Simulation summary

We ran HSE06 on ordered AgGaTe0.5S1.5 in C2, No. 5 and found that its calculated band gap is 1.97 eV. We ran HSE06 on AgHg2InS4 in Cm, No. 8 and found that its calculated band gap is 0.67 eV. We ran G0W0 with spin-orbit coupling on MgZnSi2P4 in I-4 and found that its calculated band gap is 2.22 eV. When Y2Hf2O7 pyrochlore is calculated with r2SCAN0, the calculated band gap is 5.94 eV.